{"compound": "β-Ga2O3", "space_group": "C2/m", "system": "Ca on Ga's site next to Fe on Ga's site, charge +1, spin 3/2, on the Ga site with 6 O at a mean 2.00 Å and the Ga site with 6 O at a mean 2.00 Å, about C1 symmetry, nucleus: O with 1 Fe at 1.83 Å and 2 Ga at 1.90 to 2.02 Å, 1.83 Å from the atom with the most spin", "method": "PBEsol on HSE06 geometries", "remark": "the ground state is unsure", "isotropic hyperfine parameter a for ¹⁷O [MHz]": -4.78, "¹⁷O dipolar hyperfine coupling T (A∥ = a_iso + 2T) [MHz]": 5.34, "¹⁷O NQCC [MHz]": -4.77, "site spin magnetisation (Voronoi-cell integration) [electrons]": 0.129}
{"compound": "addition reaction W((CH₃)₃CN)2(N(CH₃)₂)2 + N₂H₄ → W((CH₃)₃CNH)((CH₃)₃CN)(N(CH₃)₂)2(NH₂NH) in the gas phase", "method": "ωB97X-D3(BJ)", "entropy of the singlet transition state relative to the separated reactants at 298 K and 1 bar [J/(mol K)]": -204.8, "ZPVE term in the enthalpy barrier for the singlet channel with respect to infinitely separated reactants [kJ/mol]": -1.6}
{"compound": "amorphous In-Ga-Zn oxide (In:Ga:Zn = 1:4:1)", "system": "Ga atom (bonded to 5 O at 1.86 to 2.15 Å), defect-free, quenched sample 4", "method": "r2SCAN with semicore states", "remark": "such values missed their lab check; a learned potential made the glass", "C_Q (e²qQ/h) of ⁷¹Ga [MHz]": 21.8}
{"compound": "Mn/Si(100)-p(2×2) (single adatom, clean surface with buckled dimers)", "system": "unreacted adsorbed state", "method": "HSE06+D3(BJ)//r2SCAN+rVV10", "remark": "the same calculation in r2SCAN+rVV10 missed its lab check; the intact adatom is only metastable", "Eb = E_slab + E_atom − E_slab+atom [eV]": 2.30}